crystal; space group; system; theory; remark; calculated smallest direct gap [eV]; measured
rhombohedral bismuth telluride; R-3m; at 6 GPa; TASK; -; 0.489; Bi2Te3 (R-3m) at ambient pressure: smallest direct gap = 0.18 eV
MgCu2SiSeTe3; Cm; on the lattice of MgCu2SiSTe3; r2SCAN meta-GGA; -; 1.209; -
GeSiC; Imm2; +3% uniaxial strain along [100], other dimensions held; GFN1-xTB (tight binding); doubtful: the gap is so narrow that the bands may be crossed or inverted; 0.034; -
cubic dicalcium stannide; Fm-3m; +1% uniaxial strain along [001]; HSE06 hybrid DFT; -; 1.189; unstrained Ca2Sn (PbCl2 type, Pnma): band gap = 0.9 eV